DFT results

## AlInSc₂N₄ [#12]
DFT-PBE results
remark: without LO-TO splitting
maximum zone-center phonon frequency (no LO-TO splitting): 640 cm-1

## tellurium trioxide [#62], (100)-oriented surface, 10.6 Å thick
DFT-PBE results
calculated direct band gap: 0.601 eV